RPBE//r2SCAN+rVV10 run on a-Al2O3 surface, F surface density 7.2 nm⁻², reaction Al* + 3 F* + pyridine(g) → Al vacancy + AlF3(py)(g) (py = pyridine) at a top Al atom (originally bonded to 2 O and 2 F), A = 1.11 nm² per surface cell (remark: not checked against measurements; one patch of a glass that a learned potential made; the surface is metastable, as it has a lower form) finished: ΔE_rxn per atom removed (overall reaction) = 0.22 eV
r2SCAN+rVV10 run on amorphous form of AlF3, reaction Al* + 3 F* + SiBr4(g) → Al vacancy + AlF2Br(g) + SiFBr3(g) at a top Al atom (originally bonded to 5 F), A = 1.39 nm² per surface cell (remark: this method missed its lab check on which materials etch; one site of one small amorphous model) finished: ΔE_rxn per atom removed (overall reaction) = 4.06 eV
HSE06-D3(BJ)//r2SCAN+rVV10 run on bare β-Ga2O3(010), reaction Ga* + 3 Hacac(g) → Ga vacancy holding 3 H + Ga(acac)3(g) at a top Ga atom (originally bonded to 3 O), 1.37 nm² cell (remark: r2SCAN+rVV10 missed its lab check on which materials etch; the surface is metastable, as it has a lower form) finished: ΔE_rxn per atom removed (overall reaction) = -3.80 eV
ωB97M-V//r2SCAN+rVV10 run on chlorine-terminated m-HfO2(-111) with a Cl surface density of 9.2 nm⁻², reaction Hf* + 4 Cl* + en(g) → Hf vacancy + HfCl4(en)(g) (en = ethylenediamine) at a top Hf atom (originally bonded to 4 O and 3 Cl), A = 1.31 nm² per surface cell (remark: not checked against measurements; includes the strain of a crowded layer; may include a rearrangement of the surface) finished: ΔE_rxn per atom removed (overall reaction) = -0.42 eV
rev-vdW-DF2//r2SCAN+rVV10 run on solid LaF3 (P-3c1), etch reaction LaF3(s) + PMe3(g) → LaF3(PMe3)(g) (remark: only r2SCAN+rVV10 has a lab check's verdict) finished: ΔE_rxn per atom removed (overall reaction) = 3.11 eV
r2SCAN+rVV10 run on ZnF2(110), reaction Zn* + 2 F* + Hhfac(g) → Zn vacancy + ZnF(hfac)(g) + HF(g) at a top Zn atom (originally bonded to 5 F), 1.65 nm² cell (remark: this method missed its lab check on which materials etch) finished: ΔE_rxn per atom removed (overall reaction) = 3.51 eV
ωB97M-V//r2SCAN+rVV10 run on fluorinated w-ZnO(10-10) (11.9 F/nm²), reaction Zn* + 2 F* + 2 NH3(g) → Zn vacancy + Zn(NH2)2(g) + 2 HF(g) at a top Zn atom (originally bonded to 4 F and 1 O), A = 1.34 nm² per surface cell (remark: r2SCAN+rVV10 missed its lab check on which materials etch; the surface is metastable, as it has a lower form) finished: ΔE_rxn per atom removed (overall reaction) = 3.73 eV
rev-vdW-DF2//r2SCAN+rVV10 run on HfF4(100), reaction Hf* + 4 F* + 4 Ga(NMe2)3(g) → Hf vacancy + Hf(NMe2)4(g) + 4 GaF(NMe2)2(g) at a top Hf atom (originally bonded to 6 F), 1.52 nm² cell (remark: r2SCAN+rVV10 missed its lab check on which materials etch) finished: ΔE_rxn per atom removed (overall reaction) = 4.48 eV